When a pair made of aluminum at the silicon position and a hydrogen interstitial defect (Al_Si–Hᵢ) in 4H-carborundum (4H polytype, charge -1, spin 1/2, on the quasi-cubic site of Si, about Cs symmetry, nucleus: C with 3 Si at 1.85 to 1.87 Å, 1 Al at 1.99 Å and 1 H at 2.06 Å, 2.06 Å from the atom with the most spin, mean of 2 alike) is calculated with HSE06 hybrid DFT (remark: this charge is never the stable one), the ¹³C hyperfine A-tensor eigenvalue closest to zero is 30.7 MHz, the middle principal component of the carbon-13 HFC tensor (ordered by magnitude) is 30.8 MHz, the ¹³C hyperfine tensor eigenvalue with the largest absolute value is 46.6 MHz and the core contribution to A_iso(¹³C) is -4.43 MHz.